{"compound": "orthorhombic Cu₃PSe₂S₂", "space_group": "Pmn2₁", "method": "r2SCAN meta-GGA", "calculated direct band gap [eV]": 0.81}
{"compound": "rhombohedral PdTe₆O₁₃", "space_group": "R3̄", "system": "(31̄2̄1) surface", "method": "r2SCAN+rVV10", "remark": "perhaps lowered by a distortion", "surface formation energy [J/m²]": 0.6}
{"compound": "cubic Sn", "space_group": "Pm3̄m", "system": "spin polarization neglected", "experiment": "Sn (grey tin, Fd-3m): formation enthalpy = -2.09 kJ/mol (298 K, relative to white tin)", "method": "r2SCAN meta-GGA", "formation energy [eV per atom]": 0.1}
{"compound": "triclinic Fe₂GaVO₆", "space_group": "P1", "method": "r2SCAN+U", "ρ [g/cm³]": 4.95, "energy relative to competing phases [meV/atom]": 32}
{"compound": "orthorhombic Cu₄Mn₃FeIn₈O₂₀", "space_group": "Pmm2", "method": "r2SCAN meta-GGA", "magnetic moment per atom [Bohr magnetons per atom]": 0.0}
{"compound": "cubic CuAt", "space_group": "F4̄3m", "method": "r2SCAN meta-GGA", "ρ [g/cm³]": 7.50, "energy relative to competing phases [meV/atom]": 62}
{"compound": "hexagonal LiLa₂In₃", "space_group": "P6/mmm", "method": "r2SCAN meta-GGA", "cell volume per atom [A^3/atom]": 28}
{"compound": "monoclinic CoBTe₃", "space_group": "P2₁", "method": "r2SCAN+rVV10", "cell volume per atom [A^3/atom]": 23}